When VW2Si6 (C2/m, #12) is calculated with DFT (r2SCAN), the density of states within about 0.4 eV of the Fermi energy is 0.262 states/eV per atom. We ran PW91 on a neutral C vacancy defect (Vac_C) (site 1 of 2) in Si4CGe3 (Pm, #6) (32-atom supercell, referenced to the pure elements) (remark: doubtful: it includes the strain energy of another functional's geometry) and found that its formation enthalpy is -0.21 eV. When B substituting for C in Zr4Al2CS (P-3m1) (1 in 4) is calculated with DFT-PBEsol, the ΔE_sub is 1.20 eV. When theta-aluminum(III) oxide is calculated with DFT-PBE, the theoretical energy gap is 4.54 eV. As measured, Al2O3 (C2/m) has a band gap of 7.4 eV (θ). When a 2D form of Ge2PBr (Pmn2_1, #31) (1-layer slab) is calculated with HSE06@PBE, the electron affinity (EA) is 4.00 eV. When Al4PSb2As (Pmm2, #25) is calculated with DFT-PBEsol (remark: doubtful), the static relative permittivity is 12.7. We ran DFT (LDA) on AgCuSn (I4/mmm, #139) (remark: doubtful: it includes the strain energy of another functional's geometry) and found that its ΔE_f is 0.06 eV/atom. When cubic CsCdCl3 (Pm-3m) is calculated with DFT-PBE, the v_L (polycrystal) is 3.544 km/s, the polycrystalline shear wave velocity is 1.902 km/s and the θ_D^el is 203.0 K. When a neutral Co-on-Ge antisite in Co4GeSi3 (R3) (32-atom cell, from the pure elements) is calculated with DFT-PBE (remark: doubtful: it includes the strain energy of another functional's geometry), the formation enthalpy is 0.97 eV. When ordered Hf0.5Ti0.5Si (Pmn2_1, #31) is calculated with PW91, the density of states within about 0.2 eV of the Fermi energy is 0.277 states/eV per atom. When chalcopyrite CuAlS2 (I-42d) is calculated with PW91+U, the theoretical energy gap is 2.46 eV. In the lab, it shows a band gap of 3.49 eV (chalcopyrite, 300 K, direct, electroreflectance). We ran DFT-PBEsol on neutral Al on the Ga site (Al_Ga) in ordered Ga0.8Al0.2As (I-4, #82) (30-atom supercell, referenced to the pure elements) and found that its formation enthalpy is -0.23 eV. We ran DFT (r2SCAN) on a neutral Ru vacancy in Ba3CaRu2O9 (P63/mmc) (30-atom cell) and found that its largest local spin magnetic moment μ_spin is 1.665 μB. We ran DFT (r2SCAN) on the (100) face of FeB-type hafnium monosilicide (Pnma, #62) (3.4 Å thick film) (remark: doubtful: it includes the strain energy of another functional's geometry) and found that its E_surf is 2.56 J/m^2. We ran r2SCAN+rVV10 on a neutral Ti vacancy in Ti2SiGe (C2/m) (28-atom cell) and found that its density of states within about 0.4 eV of the Fermi energy is 0.606 states/eV per atom. When the (010) face of ordered Hf0.5Zr0.5O2 (Cmmm, #65) (10.4 Å thick film) is calculated with DFT-PBE, the VBM depth below vacuum is 6.89 eV.